First-principles data

We ran r2SCAN meta-GGA on an H atom (neighbours Zn at 1.78 Å (which has 3 O), In at 1.83 Å (4 O), In at 2.32 Å (5 O); nearest O at 2.67 and 2.67 Å) at an O vacancy holding two H (charge +2; as one H on metal and a hydroxyl; the missing O was bonded to 3 In and 1 Zn; nearest metals In at 1.8 Å, Zn at 2.0 Å, In at 2.4 Å, In at 2.6 Å and Ga at 3.5 Å) in amorphous InGaZnO4 (remark: such values missed their lab check, which had only other elements; a learned potential made the glass; includes a lasting rearrangement of the glass) and found that its ²H quadrupolar coupling constant (C_Q) is 0.047 MHz and its asymmetry parameter of the nuclear quadrupole interaction is 0.77.
We ran B3LYP-D4/C-PCM on the aqueous cleavage of the Si-O bond of Si(OH)-O at a corner of the cube Si8O12, whose other corners bear H (a cluster model of SiO2) by H3PO4 (3 additional explicit water molecules, 1 M etchant, associative mechanism) (remark: this method missed its lab check) and found that its free energy rise between the two structures that determine the ωB97M-V barrier (25 °C) is 74.4 kJ mol⁻¹.
We ran HSE06 (relaxed in HSE06) on N on O's site in amorphous In2O3 (at an O site originally bonded to In at 2.09 Å, In at 2.14 Å, In at 2.17 Å) (remark: a learned potential made the glass; not checked against measurements, and a related check on crystals missed; one site in one model) and found that its charge-state transition level (0/+1) under the CBM is -0.21 eV and its charge-state transition level (0/+1) referenced to the VBM is 2.28 eV.
We ran PBE0-D3(BJ)//ωB97X-D3(BJ) on gaseous MoCl2(NMe2) (name: dichloro(dimethylamido)molybdenum) (remark: not checked against measurements) and found that its IP_vert is 8.08 eV, its first adiabatic ionization energy is 7.62 eV, its EA (vertical) is 0.70 eV, its EA_adiab is 1.27 eV and its anion VDE is 2.14 eV.
We ran ωB97X-D3(BJ) on gaseous AlF2Cl⁺ (doublet, cation of: chlorodifluoroaluminium) and found that its center-to-ligand Al-F separation is 1.606 Å, its R_Al–Cl is 2.288 Å, its smallest chlorine–aluminum–fluorine angle is 104 deg, its θ_max(Cl–Al–F) is 106 deg and its fluorine–aluminum–fluorine angle is 150 deg.
We ran PBEsol on HSE06 geometries on the H-H pair (H_i–H_i) in β-Si3N4 (charge -1, spin 1/2, about Cs symmetry, nucleus: N with 3 Si at 1.71 to 1.75 Å, 1.75 Å from the atom with the most spin, mean of 2 alike, the higher in isotropic coupling's size of 2 such) (remark: this charge is never the stable one) and found that its isotropic hyperfine parameter A_iso of ¹⁴N is 39.2 MHz, its ¹⁴N anisotropic hyperfine constant b (A∥ = a + 2b) is 1.21 MHz, its ¹⁴N nuclear quadrupole coupling constant is -2.01 MHz and its site spin magnetisation (Voronoi-cell integration) is 0.055 electrons.
We ran r2SCAN meta-GGA on an interstitial O2 molecule in amorphous In-Ga oxide (In:Ga = 2:1) (charge 0, as a triplet O2 molecule, with O bonded to In at 2.40 Å, and O bonded to In at 2.63 Å) (remark: a learned potential made the glass) and found that its oxygen–oxygen bond length is 1.227 Å, its ω_max of the defect (harmonic, host fixed) is 1398 1/cm and its average net Bader charge on that O is -0.12 e.
We ran r2SCAN meta-GGA on Cl substituting for Si (ClSi) in PtSi in No. 62 (remark: not checked against measurements; the crystal distorts easily, so it may depend on the cell) and found that its formation energy relative to the most stable Cl site in the extreme Pt-rich limit, where a native defect has zero formation energy is 0.00 eV, its formation energy relative to the most stable Cl site in the extreme Si-rich limit, where a native defect has zero formation energy is 0.11 eV and its ΔE_f relative to the most stable Cl site (midpoint chemical potentials) is 0.00 eV.
We ran r2SCAN + Landauer transport on Mg at the Σ5 (310)[001] symmetric tilt grain boundary of Cu (fcc) (Cu-site substitution, solute areal density 4.95 nm⁻²) (remark: this method missed its lab check on pure metals' clean boundaries; may not be converged) and found that its solute-induced increase in specific grain boundary resistance is 0 fΩ m², its specific resistance (resistance × area) is 0.153 fΩ m², its mean electron reflection probability is 14.9 % and its specific Landauer conductance (per unit area) is 0.9745 ×10¹⁵ S/m².
When C on O's site in a stack of amorphous HfO2 and amorphous SiO2 between TiN(001) electrodes with 1.7 more O per nm² (2.1 Å from the outermost electrode plane at interface 1 (with a-HfO2), site bonded to 2 Hf and 1 Ti, 8.6×10¹³ cm⁻²) is calculated with HSE06 hybrid DFT (remark: one site in one model; includes a wider rearrangement of the stack; only its sign was checked against measurements), the electron Schottky barrier shift (positive if the effective work function rises) is 0.00 eV.
We ran r2SCAN meta-GGA on dissolved Co in Ta in Im-3m (remark: this method missed its lab check) and found that its Q_int (equilibrium, from the most stable site) is 2.50 eV.
When the reaction MoOF4 → MoF4* + O* at a full inhibitor layer of (dimethylamino)trimethylsilane (bound by SiMe3(NMe2) → SiC5H14N* + ½ H2; 2.0 per nm²), less one molecule per cell, on bare W(110) slab (1.48 nm² slab cell, gas phase at 10 Pa) is calculated with transition-state theory on rev-vdW-DF2//r2SCAN+rVV10 (remark: not checked against measurements; from a constrained structure, not a true saddle; its electronic state is in doubt; with estimated vibrations), the log10 of the site-normalized net reaction rate in s⁻¹ at 250 °C, with competing channels neglected is 4.2, the log10 of the site-normalized net reaction rate in s⁻¹ at 400 °C, with competing channels neglected is 4.1 and the log10 of the site-normalized net reaction rate in s⁻¹ at 550 °C, with competing channels neglected is 3.9.
When the elementary step AlClI2* → AlClI* + I* on the Al-terminated (110) surface of γ-TiAl is calculated with harmonic transition-state theory on r2SCAN+rVV10//rev-vdW-DF2 (remark: the same calculation in rev-vdW-DF2 missed its lab check on barriers; no saddle was found on the path; the slab's lower magnetic state isn't used), the log₁₀ of the forward rate constant k_f (s⁻¹) at 200 °C is 12.6, the log₁₀ of the forward rate constant k_f (s⁻¹) at 300 °C is 12.8, the log₁₀ of the forward rate constant k_f (s⁻¹) at 400 °C is 12.9, the log10 of the reverse rate constant in s⁻¹ at 300 °C, per site at unit coverages is 12.6 and the log10 γ at 300 °C, γ = reaction probability per gas-surface collision is 0.0.
We ran r2SCAN+rVV10 on the reaction C3H7Cl2OSi* + H2O → C3H8Cl2OSi + OH* at a full inhibitor layer of trichloro(propyl)silane (bound by Si(nPr)Cl3 + H* → SiC3H7Cl2* + HCl; 2.5 per nm²) on a-HfO2 with a surface OH coverage of 6.7 per nm² (in-plane cell area 1.19 nm²) (remark: one patch of a glass that a learned potential made) and found that its d(O–Hf) of the new bond in the product is 2.00 Å.
We ran B3LYP-D4/C-PCM with no outer waters on the uncharged aqueous species [TaCl2(OH)3(H2O)] (singlet octahedral complex) and found that its shortest bond distance d(Ta–Cl) is 2.452 Å, its longest Ta–Cl bond is 2.477 Å, its smallest Ta–O bond length to a hydroxido ligand is 1.875 Å, its longest Ta–O(hydroxo) distance is 1.918 Å and its distance between tantalum and the coordinated water oxygen is 2.267 Å.
When SiF2CH3* → SiFCH3* + F* on the Si-terminated tetragonal MoSi2(112) surface is calculated with optB88-vdW//rev-vdW-DF2 (remark: the same calculation in rev-vdW-DF2 missed its lab check; no saddle was found on the path), the peak energy of the proposed reaction pathway with respect to the adsorbed reactant is 0.42 eV.
We ran a collision-limit estimate on r2SCAN-D4//PBE0-D3(BJ) on the gas-phase reaction GeH3(SiH3) → GeH3 + SiH3 (remark: not checked against measurements) and found that its upper-limit estimate of log10(k_∞ / s⁻¹) at T = 200 °C is -13.7, its upper-limit estimate of log10(k_∞ / s⁻¹) at T = 300 °C is -8.2 and its upper-limit estimate of log10(k_∞ / s⁻¹) at T = 400 °C is -4.4.
We ran transition-state theory on ωB97M-V//r2SCAN+rVV10 on the reaction O-H* + Mo(cht)(CO)3 → O-Mo(CO)3(cht·H)* (Mo(cht)(CO)3 = tricarbonyl(cycloheptatriene)molybdenum) at a full inhibitor layer of butylphosphonic acid (bound by BuPO3H2 + OH* → PC4H10O3* + H2O; 3.4 per nm²) on a-SiO2 with a surface OH coverage of 4.1 per nm² (1.45 nm² slab cell, gas phase at 10 Pa) (remark: not checked against measurements; an unconfirmed saddle; one patch of a glass that a learned potential made; the product can fall back, so it assumes a further step that takes 1 s; the slab has a lower form; with estimated vibrations) and found that its log10 of the site-normalized net reaction rate in s⁻¹ at 150 °C, with competing channels neglected is -28.2, its log10 of the site-normalized net reaction rate in s⁻¹ at 250 °C, with competing channels neglected is -24.2 and its log10 of the site-normalized net reaction rate in s⁻¹ at 350 °C, with competing channels neglected is -22.6.
We ran r2SCAN+rVV10 on (10-10)-oriented wurtzite ZnO with 3.0 HCl/nm² adsorbed on a previously adsorbate-free surface (1.34 nm² slab cell) and found that its mean Bader charge of added H bonded to 1 O is 0.60 e and its mean length of the H-O bonds formed by added H with O coordination number 1 is 0.972 Å.
When Si–H bond breaking by F⁻ attack on Si(GeH3)2(SiH3)-H in water (cluster model for SiGe) (3 additional explicit water molecules, 1 M etchant, associative mechanism) is calculated with B3LYP-D4/C-PCM (remark: this method missed its lab check), the free energy rise between the two structures that determine the ωB97M-V barrier (25 °C) is 136.6 kJ mol⁻¹.
We ran r2SCAN meta-GGA on one impact of a neutral 6.8 eV Xe atom on bare Pt(111) (incident at 30° from the normal, on a line that passes 1.38 Å from Pt at the top and 1.69 Å from Pt at the top, slab at 0 K, at the moment of the greatest force on the projectile) (remark: not checked against measurements; one trajectory, not a mean) and found that its potential energy relative to the slab at rest and the projectile at infinity is 3.85 eV.
When gaseous BaCl2 is calculated with PBE0-D3(BJ), the Ba-L bond length (L bound through Cl) is 2.717 Å, the IAO partial charge of the central Ba atom is 1.88 e and the net Bader charge on the Ba center is 1.60 e.
We ran r2SCAN+rVV10 on the reaction Ge (adatom) + Sb (top layer) → Ge (top layer) + Sb (adatom) (an adatom's exchange into the top layer) on clean Sb-terminated Si(001)-(2×1) (in-plane supercell area 2.36 nm²) (remark: not checked against measurements) and found that its activation energy is 0.84 eV and its reverse barrier is 0.65 eV.
When a substitutional Er impurity (ErSi) in c-Si (q = +1, Er relaxed off-site, no electron–phonon scattering, defect density 1e20 cm⁻³) is calculated with r2SCAN + T-matrix and Boltzmann transport (remark: this method missed its lab check on dopants that give free carriers; rough, as its electronic state depends on the k-points; sensitive to a small gap between the defect's levels), the mean phonon-defect scattering rate τ⁻¹ at a frequency of 1 THz is 2.7 ns⁻¹, the mean phonon-defect scattering rate τ⁻¹ at a frequency of 1.5 THz is 190 ns⁻¹, the mean phonon-defect scattering rate τ⁻¹ at a frequency of 2 THz is 280 ns⁻¹, the mean phonon-defect scattering rate τ⁻¹ at a frequency of 3 THz is 70 ns⁻¹, the mean phonon-defect scattering rate τ⁻¹ at a frequency of 4 THz is 190 ns⁻¹ and the mean phonon-defect scattering rate τ⁻¹ at a frequency of 6 THz is 160 ns⁻¹.
We ran scalar-relativistic ωB97M-V on the isolated neutral Si–Nb diatomic system (lowest-energy state found, classical scattering from the repulsive branch, as a function of c.m. collision energy) (remark: not checked against measurements) and found that its momentum transfer cross-section σ_mt at a collision energy of 100 eV is 3.79 Å², its momentum transfer cross-section σ_mt at a collision energy of 300 eV is 2.26 Å², its momentum transfer cross-section σ_mt at a collision energy of 1000 eV is 1.09 Å² and its momentum transfer cross-section σ_mt at a collision energy of 3000 eV is 0.519 Å².
We ran PBEsol + Boltzmann transport with a constant mean free path on B2 LuCd (at the r2SCAN equilibrium geometry) (remark: the same calculation in r2SCAN missed its lab check; the mean Hall coefficient's sign depends on the scattering that is assumed) and found that its low-field Hall coefficient R_0 at T = 295 K is 0.813 ×10⁻¹⁰ m³/C.
When a Si vacancy with added 2 H near the interface of HfO2/SiO2 on Si0.75Ge0.25(001) strained to Si (3.1 Å inside Si0.75Ge0.25 from interface 1, the top Si0.75Ge0.25 (001) surface capped by SiO2) is calculated with r2SCAN meta-GGA (remark: one site in one model; this method missed its lab check), the Si–H bond length in charge state 0 is 1.476 Å, the ν̃_harm(Si-H), charge state 0 is 2240 1/cm, the anharmonic Si-H stretch LVM frequency, charge state 0 is 2163 1/cm, the harmonic Si-D stretch wavenumber at charge state 0 is 1612 1/cm and the anharmonic Si-D stretching frequency, charge state 0 is 1572 1/cm.
When the reaction MoHCp2* → MoH(Cp)* + (Cp)* on Mo(111) is calculated with RPBE//rev-vdW-DF2 (remark: this method puts whole depositions too far uphill), the energy change of the surface reaction, each species adsorbed on its own is -1.05 eV.
We ran B2GP-PLYP-D3(BJ)//ωB97X-D3(BJ) on the gas-phase dissociative electron attachment e⁻ + SiH(NMe2)2 → SiH(NMe2)⁻ + NMe2 (remark: not checked against measurements) and found that its reaction threshold energy from thermochemistry at 0 K is 2.22 eV.
We ran r2SCAN meta-GGA on nitrogen incorporated in place of oxygen in an amorphous oxide of In, Ga and Zn in the atomic ratio 1:2:1 (charge +1, as N bonded to an O, with O bonded to Ga at 1.94 Å, In at 2.22 Å, and N bonded to Zn at 2.03 Å, Ga at 2.10 Å, In at 2.28 Å, In at 2.32 Å) (remark: a learned potential made the glass; the holes would rather be in the valence band) and found that its O–N bond distance is 1.582 Å, its ω_max of the defect (harmonic, host fixed) is 705 1/cm, its AIM charge q(O) of that atom is -0.92 e and its AIM charge q(N) of that atom is -0.96 e.
We ran PBEsol ΔSCF on r2SCAN+rVV10 geometries on a surface Al atom (bonded to 4 O, and to O of the adsorbate; 1.7 Å below the adsorbate-free surface's top heavy atom) beside intact adsorbed AlMe2(OiPr) on amorphous Al2O3 surface at a coverage of 7.2 OH per nm² (0.90 nm⁻² coverage) (remark: its lab check passed, but had no case like this; one small patch, and a learned potential made the glass; the surface is metastable, as it has a lower form; a bond of the surface opens) and found that its E_B(Al 2p3/2) − E_B(substrate Al 2p3/2) is 0.55 eV.
We ran PBE0-D3(BJ)//ωB97X-D3(BJ) on the gas-phase electron-impact dissociative ionization AlI + e⁻ → I⁺ + Al + 2e⁻ (remark: not checked against measurements) and found that its reaction threshold energy from thermochemistry at 0 K is 14.03 eV.